Calculated properties

Formula & Case & Method & Remark & Silicon partial atomic charge (IAO scheme, ground state) [e] \\
\hline
SiO2 on Si0.75Ge0.25(001) biaxially strained to the Si lattice constant & Si atom (bonded to 3 Si at 2.32 to 2.36 Å and 1 Ge at 2.40 Å; 3.9 Å from the defect's centre; 6.3 Å into the Si0.75Ge0.25 from the interface) at a Ge vacancy (charge 0; 6.3 Å into the Si0.75Ge0.25 from the interface) in a stack & HSE & one small model of the interface; the alloy is an ordered stand-in & 0.01 \\
SiO2/4H-SiC(11-20) & Si atom (bonded to 3 O at 1.58 to 1.68 Å and 1 Si at 2.33 Å; 1.4 Å from the defect's centre; 1.6 Å into the amorphous SiO2 from the interface) at an O vacancy (charge 0; 2.0 Å into the amorphous SiO2 from the interface) in a stack & HSE & one small model of the interface & 1.42 \\
Si4O5N2 on (001) silicon & Si atom (bonded to 1 H at 1.49 Å, 1 O at 1.63 Å and 2 Si at 2.32 to 2.36 Å; bonded to the added H; 1.1 Å into the Si from the interface) at a regular Si-Si bond with added 2 H (charge 0; 1.0 Å into the Si from the interface) in a stack & HSE & one small model of the interface; a bond of the stack has broken & 0.69 \\